Computed values

A neutral Li antisite on the Sc site in LiScTi2O6 (R3, no. 146) (40-atom cell, from the pure elements) was studied in DFT-PBEsol, where its energy of formation equals 8.2 eV. A neutral missing S atom in Se2S (P2_1, no. 4) (48-atom cell, S-rich) was studied in HSE06+D3(BJ) (remark: doubtful: it includes the strain energy of another functional's geometry), where its energy of formation equals 1.5 eV. A neutral Te antisite on the Pd site in Pd3Te8 (R-3, no. 148) (33-atom cell, Pd-rich) was studied in optPBE-vdW (remark: doubtful: it includes the strain energy of another functional's geometry), where its energy of formation equals 2.4 eV. A neutral missing Ag atom in AgAu3Cu2Sn2 (Pm, no. 6) (32-atom cell, from the pure elements) was studied in PET-OMat-S (machine-learned potential) (remark: doubtful: it relaxed to a cell whose proportions differ from the given one's by over 8%), where its energy of formation equals 0.3 eV. A neutral Sc antisite on the In site (site 3 of 3) in Sc2In3Ga3N8 (P3m1, no. 156) (48-atom cell, from the pure elements) was studied in vdW-DF3-opt2 (remark: doubtful: it includes the strain energy of another functional's geometry), where its energy of formation equals -3.7 eV. Within SCAN, a neutral N vacancy (next to 4 Hf and 2 Mg) in MgHf3N4 (Pm-3m) (32-atom cell, from the pure elements) (remark: doubtful: it includes the strain energy of another functional's geometry) is found to have an energy of formation of 4.6 eV. A neutral S vacancy (next to 3 Hg and 1 Zn) in HgZnSSe (Pm) (32-atom cell, from the pure elements) was studied in DFT-HSE06, where its energy of formation equals 1.6 eV. A neutral Ta antisite on the W site in TaNbWMo (Cmm2, no. 35) (36-atom cell, from the pure elements) was studied in DFT-HSE06 (remark: doubtful: it includes the strain energy of another functional's geometry), where its energy of formation equals 0.0 eV. The neutral B interstitial in ScZnGa5 (P4/mmm, no. 123) (28-atom cell, from the pure elements) was studied in r2SCAN+SOC (remark: doubtful: it includes the strain energy of another functional's geometry), where its energy of formation equals 1.1 eV. A neutral N vacancy (next to 3 Mo, 1 Ta and 2 W) in TaWMo2N4 (C2) (24-atom cell, from the pure elements) was studied in optB88-vdW (remark: doubtful: it includes the strain energy of another functional's geometry), where its energy of formation equals 1.3 eV. Within rVV10, the neutral H interstitial in GeS (Amm2, no. 38) (24-atom cell, Ge-rich) is found to have an energy of formation of 0.5 eV. A neutral Al interstitial in Mg14CuAl (P-6m2) (48-atom cell, from the pure elements) was studied in DFT (LDA) (remark: doubtful: it includes the strain energy of another functional's geometry), where its energy of formation equals 0.3 eV.